First-principles data

crystal, case, theory, remark, log10(R_W(110)/R_Si3N4) for uptake at 150 °C, log10(R_W(110)/R_Si3N4) for uptake at 250 °C, log10(R_W(110)/R_Si3N4) for uptake at 350 °C
bare W(110) versus amorphous Si3N4 with 4.3 NH2 and 4.3 NH per nm², "initial uptake of bis(cyclopentadienyl)dihydridomolybdenum after the inhibitor bis(dimethylamino)dimethylsilane (100 Pa; a layer with a one-molecule gap in each cell wherever it stays), precursor at 10 Pa", transition-state theory on r2SCAN+rVV10 (no better than guessing on published processes), "this method missed its lab check on sticking probabilities; first steps on ideal surfaces, not a film's selectivity; one patch of a glass that a learned potential made; the slab has a lower form; this approach missed its lab check on selectivity; uptake on W(110) may be too high", 21.8, 18.7, 16.6